Computed values

We ran transition-state theory on r2SCAN+rVV10 on bis(cyclopentadienyl)dimethylhafnium adsorbed on a full inhibitor layer of acetylacetone (enol) (bound by Hacac + NH2* → C5H7O2* + NH3; 3.4 per nm²) on amorphous Si₃N₄ surface with 4.3 NH₂ nm⁻² and 4.3 NH nm⁻² (1.16 nm² surface unit cell, gas-phase pressure of 10 Pa) (remark: not checked against measurements; one patch of a glass that a learned potential made; the slab has a lower form; with estimated vibrations) and found that its log10(equilibrium coverage) of the molecularly adsorbed species at 250 °C, as a fraction of sites and with reactions neglected is -7.5.
When (1-ethyl-1,4-cyclohexadiene)(ethylbenzene)ruthenium adsorbed on a full inhibitor layer of acetic acid (bound by AcOH + OH* → C2H3O2* + H2O; 3.4 per nm²) on amorphous SiO2 with 4.1 OH per nm² (1.45 nm² cell, gas at 10 Pa) is calculated with transition-state theory on rev-vdW-DF2//r2SCAN+rVV10 (remark: not checked against measurements; one patch of a glass that a learned potential made; the slab has a lower form; with estimated vibrations), the log10(equilibrium coverage) of the molecularly adsorbed species at 250 °C, as a fraction of sites and with reactions neglected is -9.3.